Computed values

Formula; Symmetry; Case; Theory; Remark; Result; observed
CrMn4Cu2Al5Si6; R-3m; -; r2SCAN; -; mean atomic volume 14.3 Å³ per atom; -
TiGeVO6; Pna2_1; -; r2SCAN+U; the magnetic order is undecided; "max. atomic moment 0.77 Bohr magnetons; magnetization 0.13 T; FM stabilisation energy against the most favourable competing order 0.0 meV per magnetic atom"; -
BaC6; P6_3/mmc; -; r2SCAN; -; room-temperature resistivity 8.6 uOhm cm; resistivity = 3.85 μΩ cm (in the basal plane, 300 K, electrical conductivity, graphite intercalation compound)
CsBaBi2O6; Fm-3m; -; r2SCAN+rVV10; -; polarization-dependent reflectance difference (555 nm) 0 points; -
In2TeO6 (indium tellurate); P4_2/mnm; -; HSE06; -; ΔEf -1.38 eV/atom; -
Sc2Sn3Te6; C2/m; -; r2SCAN+rVV10; -; "lowest optical phonon frequency 29 cm^-1; max. Gamma-point phonon frequency (incl. LO/TO splitting) 209 cm^-1"; -
AgCdGaTeSe2; C222_1; -; r2SCAN; -; mean atomic volume 28.0 Å³ per atom; -
Mg2Mn2Al4Mo3O16; P6_3mc; temperature: 300; Boltzmann equation in r2SCAN; -; "average frequency-normalised phonon linewidth at 300 K (Boltzmann transport, r2SCAN) 1.09 %; coherence fraction κC/(κP + κC) at 300 K from r2SCAN BTE calculations 5.42 %"; -